* rhombohedral zinc metasilicate (R3m), Ga substitutional on Zn, 1 in 7: r2SCAN total magnetization of the cell 1 μB, largest on-site spin moment 0.047 μB
* trigonal HfTi3Si2C6 (P3m1), Ta substitutional on Hf, 1 in 4: mTASK total magnetization of the cell 1 μB, largest on-site spin moment 0.119 μB
* rhombohedral strontium titanate (R-3c), neutral vacant Ti site, 40-atom cell: r2SCAN-L (remark: doubtful: the moment doesn't fit the electron count, so bands are partly filled on this k-mesh) total magnetization of the cell 3.333 μB, largest on-site spin moment 0.375 μB
* rhombohedral In6AlP7 (R3m), neutral vacant P site (site 5 of 7), 42-atom cell: r2SCAN (remark: doubtful: the moment doesn't fit the electron count, so bands are partly filled on this k-mesh) total magnetization of the cell 0.875 μB, largest on-site spin moment 0.157 μB